{"compound": "InGa2AlO6", "space_group": "Cm", "method": "HSE06@PBE", "computed maximum bandgap in the neighbourhood of the Fermi energy [eV]": 3.740, "computed occupied-unoccupied gap [eV]": 3.740}
{"compound": "NbMoReS6", "space_group": "Cm", "system": "sheet, 2 layers", "method": "PBE+D3(BJ)", "computed VBM–CBM gap [eV]": 0.79}
{"compound": "rhombohedral ordered ZnSe0.4Te0.6", "space_group": "R3m", "system": "(11-20)-oriented surface, t_film = 8.4 Å", "method": "DFT (PBE)", "remark": "doubtful: it includes the strain energy of another functional's geometry", "surface energy σ [J m⁻²]": 0.19}
{"compound": "trigonal AlBN2", "space_group": "P3m1", "system": "(11-20)-oriented surface, t_film = 4.3 Å", "method": "DFT (LDA)", "electron affinity [eV]": 3.35}
{"compound": "monoclinic Ge3Si11", "space_group": "Cm", "system": "neutral Si vacancy defect (site 9 of 11), simulation box of 56 atoms", "method": "DFT (r2SCAN)", "average outward breathing displacement of the defect's nearest neighbours [Å]": -0.237, "displacement d_max of the most displaced host atom [Å]": 0.325}
{"compound": "rhombohedral GaBP2", "space_group": "R3m", "method": "DFT (LDA)", "remark": "without LO-TO splitting", "highest optical phonon frequency at Γ [cm^-1]": 730}
{"compound": "rhombohedral TiTaSi2", "space_group": "R-3m", "method": "DFT (PBE)", "a-axis lattice constant [Å]": 3.602, "c-axis length [Å]": 17.90}
{"compound": "Nb2CSn MAX phase", "system": "neutral Nb vacancy defect, 32-site supercell, all Δμ = 0 relative to the elemental phases", "method": "DFT (PBE)", "remark": "doubtful: it includes the strain energy of another functional's geometry", "formation energy [eV]": 2.37}
{"compound": "monoclinic ordered Ta0.75Nb0.25P", "space_group": "C2", "method": "DFT (PBEsol)", "remark": "doubtful: it includes the strain energy of another functional's geometry", "enthalpy of formation [eV atom⁻¹]": -1.05}
{"compound": "monoclinic AlInGa4N6", "space_group": "Cm", "method": "MACE-MPA-0+D3(BJ) (machine-learned potential)", "enthalpy of formation [eV atom⁻¹]": -0.68}
{"compound": "orthorhombic La2AuAgAl6", "space_group": "Cmm2", "system": "In-on-Al substitution (next to 1 Ag and 4 Al), substituted fraction x = 1/18", "method": "DFT (PBEsol)", "a-axis lattice constant [Å]": 6.148, "cell length b [Å]": 6.160, "c-axis length [Å]": 10.96, "average distance from the dopant site to its 5 nearest neighbors [Å]": 2.759, "relative variation of the volume per atom [%]": 1.136}
{"compound": "orthorhombic Mg6SiSnGe", "space_group": "Imm2", "system": "(100)-oriented surface, t_film = 6.9 Å", "method": "DFT (PBE)", "surface energy σ [J m⁻²]": 0.74}
{"compound": "NbMoS4", "space_group": "Cm", "system": "sheet, 1 layer", "method": "optB88-vdW", "vacuum work function [eV]": 6.23}
{"compound": "orthorhombic ordered Mg0.5CdZn0.5SO", "space_group": "Amm2", "system": "(110)-oriented surface, t_film = 8.7 Å", "method": "DFT (PBE)", "computed lowest direct band-gap energy E_dir [eV]": 1.271}
{"compound": "zincblende SiC", "system": "neutral C antisite on the Si site, simulation box of 54 atoms", "method": "HSE06@PBE", "computed maximum bandgap in the neighbourhood of the Fermi energy [eV]": 2.258, "computed occupied-unoccupied gap [eV]": 2.258, "experiment": "undoped SiC (cubic, F-43m): band gap = 2.39 eV (300 K)"}
{"compound": "rocksalt PbTe", "space_group": "Fm-3m", "system": "(001)-oriented surface, t_film = 19.3 Å", "method": "DFT (r2SCAN)", "electron affinity [eV]": 3.45, "experiment": "PbTe (Fm-3m): electron affinity = 4.7 eV"}